Within rev-vdW-DF2 on r²SCAN+rVV10 geometries, one H2O molecule in vitreous GeSe (at one cell's bottleneck, centred 1.66 Å from the nearest atom of the undisturbed glass, closest contact H to Se 2.19 Å) (remark: not checked against measurements; a learned potential made the glass; a lower path may be missing) is found to have an energy barrier for permeation from the gas phase to the highest saddle point on the most favourable path through the glass of 0.78 eV and a diffusion activation energy ED (maximum along the most favourable pathway through the glass, measured from the most stable site) of 1.24 eV.
An O atom (of a hydroxyl; neighbours Ga at 1.89 Å (which has 4 O), Zn at 2.10 Å (5 O), Zn at 2.21 Å (4 O); H at 0.977 Å; 0.98 Å from the defect) at interstitial H (charge +1; as a hydroxyl; nearest metals Zn at 2.3 Å, Ga at 2.5 Å, Ga at 2.6 Å, Zn at 2.7 Å and Ga at 3.1 Å) in a-In–Ga–Zn–O with cation ratio In:Ga:Zn = 1:3:6 was studied in LAK on r²SCAN geometries (remark: such values missed their lab check; a learned potential made the glass), where its C_Q (e²qQ/h) of ¹⁷O equals -6.02 MHz and its quadrupolar asymmetry equals 0.33.
the NH3-assisted Ge-Si hydrolysis step in aqueous etching of SiGe (modeled by the GeH(SiH3)(OH)-SiH3 cluster) (3 further explicit waters, etchant at 1 mol/L, associative path) was studied in LC-ωPBE-D3(BJ)/SMD//B3LYP-D4 (remark: this method missed its lab check; ωB97M-V's barriers for Ge and SiGe are far above those from measured etch rates), where its activation free energy at 25 °C (largest rise from the reactants or any earlier minimum) equals 132.1 kJ/mol and its log10 of the pseudo-first-order Eyring rate constant per bond in s⁻¹ at 25 °C and 1 mol/L etchant equals -10.4.
Within r²SCAN ΔSCF on r²SCAN+rVV10 geometries, a C atom (in a molecule with no bond to the surface; bonded to 2 C and 2 Co) of intact adsorbed dicobalt hexacarbonyl tert-butylacetylene on β-Si3N4(0001) with 6.0 NH2 and 6.0 NH per nm² (coverage 0.67 per nm²) (remark: its lab check passed, but had no case like this; less sure, as electrons probably drifted into a level that the hole pulls down) is found to have a BE(C 1s) relative to E_vac of the surface prior to adsorption (single-line experimental calibration) of 289.35 eV.
bulk AlN (P63mc) in which thallium occupies 2.78% of the aluminum positions (impurity density 1.3×10²¹ cm⁻³) (periodic array of neutral dopants, at the undoped r2SCAN lattice, no spin-orbit coupling) was studied in DFT-r2SCAN (remark: the same calculation in HSE06 missed its lab check), where its calculated doping-induced change in the separation of the host-like conduction and valence band edges equals -0.813 eV.
Within DFT-r2SCAN, a Ga atom (neighbours O at 1.82, 1.87, 1.88 and 1.89 Å; nearest metal Ga at 2.89 Å; 6.57 Å from the defect) at an O vacancy holding one H (charge 0; as H on metal; the missing O was bonded to 1 In and 2 Ga; nearest metals Ga at 1.8 Å, Ga at 2.2 Å, In at 2.2 Å, Ga at 2.9 Å and Ga at 3.3 Å) in amorphous oxide of In and Ga in the atomic ratio 1:5 (remark: a learned potential made the glass; it may ionize in a larger cell; this form is never the stable one in HSE06) is found to have a site-projected s spin magnetisation (PAW sphere) of 0.007 electrons, a p-orbital spin population in the atom's PAW sphere of 0.004 electrons and a spin-up minus spin-down d occupation in the atom's PAW sphere of 0.001 electrons.
Within DFT-HSE06, the Si-Y pair (Si_Hf–Y_Hf) in polar orthorhombic hafnium oxide in Pca21 (charge 0, spin 1/2, about C1 symmetry, nucleus: Hf with 7 O at 2.08 to 2.34 Å, 3.38 Å from the atom with the most spin) (remark: a lower, rearranged state exists; the electron may be partly the host's own) is found to have an atomic spin population (Voronoi partitioning) of -0.003 electrons and an atomic d spin population ρd (PAW sphere) of -0.003 electrons.
Within RPBE//rev-vdW-DF2, C2H5 adsorbed on (0001)-oriented Ru precovered with ethylbenzene at 1.3 × 10¹⁴ molecules/cm² (1.59 nm² cell, PhEt: ethylbenzene) (remark: the same calculation in rev-vdW-DF2 missed its lab check on clean surfaces; the clean surface's cell may differ in width) is found to have a shift in adsorption energy vs. the clean surface (positive if weaker) of 0.26 eV.
Zn/Ge co-doped zinc-blende GaN (8.33% Zn and 8.33% Ge, as fractions of cation sites) (stress-free, one quasi-random Ga40Zn4Ge4N48 cell) was studied in HSE06 on r²SCAN+rVV10 geometries (remark: not checked against measurements), where its valence band offset relative to the wurtzite phase (anion-aligned) equals 0.12 eV and its ΔCBM vs. wurtzite, anion alignment equals -0.09 eV.
the reaction RuCl4* → RuCl3* + Cl* on Ru/Si-terminated CsCl-type RuSi(110) precovered with 7.2 CH3 per nm² (0.97 nm² cell) was studied in harmonic transition-state theory on RPBE//rev-vdW-DF2 (remark: the surface itself rearranges; the layer rearranges into a higher form than its reference, and a lower one may exist; the saddle has no imaginary mode on a rigid slab; may be too fast, as any rise to the separated fragments isn't counted; the reactant is unbound in this method, so this means little), where its log10(k1/s⁻¹), forward step, T = 200 °C equals 3.2, its log10(k1/s⁻¹), forward step, T = 300 °C equals 4.8 and its log10(k1/s⁻¹), forward step, T = 400 °C equals 6.0.
Ba4Ti3O10 in the Ruddlesden-Popper structure ((001) film at 0% biaxial strain, space group Fmm2, the ideal Ruddlesden-Popper cell's axes a ≤ b, single domain at 0 K and fixed strain) was studied in DFT (LDA) (remark: the same calculation in r2SCAN+rVV10 missed its lab check; the cell is polar, so this may be a frozen ferroelectric's response), where its lowest principal static k-value equals 37.1, its intermediate principal static relative permittivity equals 100 and its largest eigenvalue of the static dielectric tensor equals 159.
Within r²SCAN on r²SCAN+rVV10 geometries, a surface Al atom (bonded to 3 N and F; 1.8 Å below the adsorbate-free surface's top heavy atom; one of 2 alike) beside intact adsorbed NH3 on AlN(0001) with a 3:4 ratio of adsorbed F to top-layer Al (coverage 1.00 per nm²) (remark: the slab has an unscreened polarization field; a bond of the surface opens) is found to have a Bader atomic charge q(Al) in the electronic ground state of 2.42 e, a q_Bader(Al) with the core hole (hole charge included) of 2.68 e and a spread of the Al 2p3/2 initial-state shifts across like atoms (highest minus lowest) of 0.14 eV.
F on O's site next to Zr on La's site in hexagonal La2O3 in P-3m1 (charge -1, spin 1/2, on the O site with 6 La at a mean 2.73 Å, about C1 symmetry) was studied in DFT-HSE06 (remark: the cell is far too small for this state), where its spin population summed over all F atoms equals 0.00 electrons, its spin population summed over all La atoms equals 0.54 electrons, its spin population summed over all O atoms equals 0.46 electrons and its spin population summed over all Zr atoms equals 0.00 electrons.
gaseous C2F2 (name: difluoroacetylene) was studied in binary-encounter-Bethe (BEB) theory on G0W0 levels//ωB97X-D3(BJ) (remark: this method missed its lab check), where its maximum of the total ionization cross section σ_ion(E) for electron collisions equals 5.68 Å².
Within r²SCAN with HSE06 band edges, an interstitial Ru atom in silicon carbodiimide nitride in Aea2 (remark: a lower state may be missing; a charge may not be stable; the carriers may be the host's own) is found to have a maximum stable charge state of 3 e.
Cl_Co at the Si-terminated CoSi2(111)/N-terminated WC-type TaN(0001) coincidence interface (substituting for Co 1.1 Å from the interface plane, one solute atom per 0.86 nm², matched at 7:12 surface cells, rotated by 10.9°, TaN strained by -2.2% and -2.2%) was studied in DFT-r2SCAN (remark: not checked against measurements; an idealized interface, with no sites tried inside the TaN; a lower structure may exist; the clean interface may be only metastable), where its bulk-to-segregation-site energy difference for the solute, substitutional in bulk CoSi2 as reference (negative = exothermic segregation) equals -1.29 eV.
Sr/Zr co-substituted wurtzite AlN with cation-site fractions of 8.33% Sr and 8.33% Zr (stress-free, one quasi-random Al40Sr4Zr4N48 cell, lowest unconstrained path found for polarization reversal in 48 formula units) was studied in HSE06 on r²SCAN+rVV10 geometries (remark: not checked against measurements), where its polarization switching barrier equals 71.3 meV per formula unit.
Within DFT-HSE06, P on Al's site in Al4Sb3As in P-43m (an ordered alloy, with the pure elements as reservoirs) (remark: not checked against measurements) is found to have an E_form (EF at midgap) of 2.28 eV, a favoured charge state with the Fermi energy at the middle of the band gap of 0.00 e, a defect formation energy at the valence band maximum (q = +2) of 1.35 eV, a defect formation energy at the valence band maximum (q = +1) of 1.64 eV and a defect formation energy at the valence band maximum (q = 0) of 2.28 eV.
Within LAK on r²SCAN geometries, an In atom (neighbours O at 2.06, 2.08, 2.12, 2.22, 2.41 and 2.44 Å; nearest metal Zn at 2.99 Å; 5.47 Å from the defect) at an O vacancy holding one H (charge 0; as H on metal; the missing O was bonded to 1 In, 1 Ga and 1 Zn; nearest metals Ga at 1.3 Å, Zn at 2.2 Å, In at 2.3 Å, In at 3.1 Å and Ga at 3.5 Å) in a-InGaZnO4 model prepared by cooling at 270 K/ps (remark: not checked against measurements; a learned potential made the glass; it may ionize in a larger cell; the isotropic part lacks core polarization; this form is never the stable one in HSE06) is found to have an a_iso(¹¹⁵In) of 50.7 MHz, a smallest-magnitude principal value of the ¹¹⁵In hyperfine tensor of 50.1 MHz, an intermediate-magnitude principal value of the ¹¹⁵In hyperfine tensor of 50.3 MHz and a strongest principal hyperfine coupling to the indium-115 nucleus of 51.6 MHz.
Within r²SCAN+rVV10//rev-vdW-DF2, CH3NC(CH2)N(a) → CH2CN(a) + CH3N(a) at the Al-terminated NiAl(100) surface (remark: the same calculation in rev-vdW-DF2 missed its lab check) is found to have an activation energy from the adsorbed reactant of 1.26 eV.
the reaction MoO2(acac)2* + O* → MoO2(acac)* + CH3C(O)2CHC(CH3)O* on Mo(111) (acac: acetylacetonate) was studied in rev-vdW-DF2 (remark: the saddle is only one stage's, and another may be higher; the barrier may be too low, as DFT didn't follow the whole path; DFT didn't follow the whole path), where its zero-point vibrational energy correction to the forward reaction barrier equals 0.04 eV.
The reaction Si2H5* → SiH2* + SiH3* (decomposition of an adsorbed fragment; the group's SiH3 moves to a surface Ge atom that is bonded to its site, and its Si atom bonds to a surface Ge atom that is bonded to its site) at neighbouring atoms of two dimers in one row (Ge-Si2H5 and Ge-H) on (001)-(2×1) surface of Ge, clean away from the reaction site (2.56 nm² cell) was studied in transition-state theory on rev-vdW-DF2//r²SCAN+rVV10 (remark: r2SCAN+rVV10 missed its lab check on barriers; a state with two lone dangling bonds may have a lower, spin-polarized form), where its log10(k/s⁻¹) at 300 °C equals 8.2, its log10(k/s⁻¹) at 400 °C equals 8.9 and its log10(k/s⁻¹) at 500 °C equals 9.4.
polar orthorhombic (Pca21) HfO2 with Sc on 3.12% of the cation sites and V on 3.12% of the cation sites (stress-free, one quasi-random Hf30ScVO64 cell, uniform polarization reversal through the tetragonal structure) was studied in r²SCAN+rVV10 (remark: not checked against measurements), where its polarization switching barrier equals 57.9 meV per formula unit, its energy offset of the reversed-polarization state from the starting state, without dopant migration equals -1.1 meV per formula unit and its spontaneous polarization Ps (half the switched charge along c) equals 50.3 μC/cm2.
Within DFT-r2SCAN, an interstitial B atom in purple plague in Fm-3m (most stable site, B takes a site of Au and pushes that atom out, B next to 8 Al, host Au displaced off the lattice sites, B taken from α-rhombohedral B) (remark: not checked against measurements; the lowest interstitial has a host atom off its site, which may take a high barrier to reach) is found to have an E_sol (no ZPE) of 2.80 eV.
the reaction HfCp2Cl2* → HfCp2Cl* + Cl* on Si-terminated HfSi(210) (axes b < c < a) was studied in optB88-vdW//rev-vdW-DF2 (remark: this method puts whole depositions too far uphill), where its ΔE_rxn (species adsorbed separately) equals 0.14 eV.
Within DFT-r2SCAN, F diffusion along the coincidence interface between Cu (111) and the (0001) face of β-Si3N4 (matched at 9:1 surface cells, rotated by 0°, Si3N4 strained by -0.3% and -0.3%) (remark: this method missed its lab check; an idealized interface) is found to have an energy of substitutional F above the most favourable F configuration there of 0.00 eV, a ΔE(F_Cu–V_Cu) vs. the lowest-energy F configuration there of 0.03 eV and a relative energy of interstitial F, referenced to the most stable F state there of 0.14 eV.
Within collision theory for hard spheres 5 Å across, WOCl4 + SiHCl → WO(SiHCl2)Cl3 (insertion, gas phase) (remark: not checked against measurements; no saddle was found, and the real rate may be far lower; may be far slower at low pressure) is found to have a base-10 logarithm of an upper limit to the limiting high-pressure rate constant k∞ in cm³ molecule⁻¹ s⁻¹ at 100 °C of -9.5, a base-10 logarithm of an upper limit to the limiting high-pressure rate constant k∞ in cm³ molecule⁻¹ s⁻¹ at 200 °C of -9.5, a base-10 logarithm of an upper limit to the limiting high-pressure rate constant k∞ in cm³ molecule⁻¹ s⁻¹ at 300 °C of -9.4 and a base-10 logarithm of an upper limit to the limiting high-pressure rate constant k∞ in cm³ molecule⁻¹ s⁻¹ at 400 °C of -9.4.
Cu on Y's site in cubic Y2O3 in Ia-3 (charge +2, spin 1, on the Y site with 6 O at a mean 2.28 Å, about C1 symmetry, nucleus: O with 1 Cu at 1.89 Å and 3 Y at 2.35 to 2.77 Å, 3.0 Å from the atom with the most spin) was studied in r²SCAN on HSE06 geometries (remark: a lower, rearranged state exists), where its ¹⁷O quadrupole coupling constant equals -7.65 MHz and its atomic spin population (Voronoi partitioning) equals 0.055 electrons.
The Si-Ta pair (Si_Hf–Ta_Hf) in ordered Hf0.5Zr0.5O2 in Pc (an ordered alloy, in its lowest form at each charge) was studied in DFT-HSE06 (remark: not checked against measurements), where its E_f(strained) − E_f(unstrained) for q = +1 at EF = E_VBM, hydrostatic ΔV/V0 = -1.5% equals -56 meV, its E_f(strained) − E_f(unstrained) for q = +1 at EF = E_VBM, hydrostatic ΔV/V0 = +1.5% equals 28 meV, its E_form(ε_biax = +2%) − E_form(ε_biax = 0), (001) plane, q = +1, EF = EV equals -258 meV, its change in defect formation energy at -1% strain under uniaxial stress along [100], charge state +1, Fermi level at the VBM equals 88 meV and its change in defect formation energy at +1% strain under uniaxial stress along [100], charge state +1, Fermi level at the VBM equals -108 meV.
Within r²SCAN+rVV10, the reaction Co* + 2 Cl* + C2H6(g) → CoCl(C2H5)(g) + HCl(g) at the added Co atom (originally bonded to 4 Cl) on CoCl2(10-14) with one added CoCl2 unit (1.49 nm² cell) (remark: this method missed its lab check on which materials etch; another spin state is close in energy) is found to have an overall reaction energy per atom removed of 3.37 eV.
Within r²SCAN+rVV10, Si-doped polar orthorhombic Hf0.75Zr0.25O2 (Pca2₁) with Si on 3.12% of cation sites (stress-free, one quasi-random Hf23Zr8SiO64 cell) is found to have an ECN(Si) of 5.3, a mean interatomic distance from Si to its bonded neighbors of 1.816 Å, an ECN(Hf) of 6.6, a mean interatomic distance from Hf to its bonded neighbors of 2.124 Å, an ECN(Zr) of 6.7 and a mean interatomic distance from Zr to its bonded neighbors of 2.142 Å.
the splitting of surface-bound H2O2 into 2 surface-bound OH fragments on rhodium(111) with a pre-existing chlorine coverage of 6.0 atoms per nm² (1.01 nm² cell) was studied in rev-vdW-DF2 (remark: this method missed its lab check on clean surfaces' barriers; the saddle has no imaginary mode on a rigid slab; the saddle is mainly another motion than the bond's breaking; the clean surface's value is doubtful), where its transition-state energy relative to that on the clean surface, both referenced to the gas phase equals 0.03 eV.